At the r2SCAN0 level, SrGa2O4 [P21/m] (on the lattice of SrIn2O4) shows a calculated band gap of 4.73 eV. In the lab, unstrained SrGa2O4 (phase not stated) shows an optical gap of 4.7 eV (optical absorption).

According to DFT (r2SCAN), CSi₃ [R3m, #160] has a density of 2.712 g/cm³, a mean distance to the nearest neighbour of 2.040 Å, a lattice constant a of 3.418 Å, a lattice constant c of 34.96 Å and a mean distance from the C site to its 4 nearest neighbours of 2.014 Å.

At the DFT (r2SCAN) level, Cd3Mg5S6Se2 [P3m1] (remark: without LO-TO splitting) shows a highest zone-center phonon frequency of 407 cm⁻¹.

According to MS2, NiGe [P4/nmm, #129] has a density of states within about 0.2 eV of the Fermi level of 0.298 states/eV per atom and a mean Fermi velocity of 6.009 10⁵ m/s.

According to evGW0@r2SCAN, Sn₂O₃ [C2/m, #12] (-1% equibiaxial strain in (001)) has a calculated band gap of 2.53 eV.

At the WC level, Ta₂TiN₃ [P6̄2c, #190] shows a density of states within about 0.4 eV of the Fermi level of 0.260 states/eV per atom.

At the DFT-PBEsol level, ZnIn₃AsTe₄ [P1, #1] (remark: doubtful) shows a static dielectric constant of 14.8.

According to DFT (r2SCAN), ScZnInO4 [Imma] has a density of 5.582 g/cm³, a mean distance to the nearest neighbour of 2.054 Å, a lattice constant a of 6.230 Å, a lattice constant b of 6.253 Å, a lattice constant c of 8.833 Å and a mean distance from the In site to its 6 nearest neighbours of 2.173 Å.

At the Stillinger-Weber (force field) level, ordered Cd₀.₅Hg₀.₅Te [Pmc2₁, #26] shows a volume of 33.8 Å³ per atom.

At the DFT-PBEsol level, Lu₆Al₂O [Fm3̄m, #225] shows a lowest optical phonon at the zone centre (negative if imaginary) of 41.55 cm⁻¹.

At the MS-B86bl level, BiSbNb₂O₈ [I4̄, #82] (remark: doubtful: the cell and its end members may not have kept one structure) shows an energy of mixing from BiNbO4 and SbNbO4 in the I41/a structure of 2.499 meV/atom.

According to r2SCAN+rVV10, LaNi₂Ga₅ [Immm, #71] has a formation energy of -0.58 eV per atom.

According to DFT (LDA), NiCuIn₄ [P4/mmm, #123] has a formation energy of -0.13 eV per atom.

At the DFT (r2SCAN) level, Ba₂InO₃Br [P4/nmm, #129] (-1% equibiaxial strain in (001)) shows a static dielectric constant of 17.5.

At the DFT (r2SCAN) level, Fr₃OI [P6₃/mmc, #194] shows a mean electronic relative permittivity of 3.501 and a long-wavelength refractive index (mean over directions) of 1.871.

According to vdW-DF-C09, La₅PdSn₂ [I4/mmm, #139] (remark: doubtful: it includes the strain energy of another functional's geometry) has a formation energy of -0.50 eV per atom.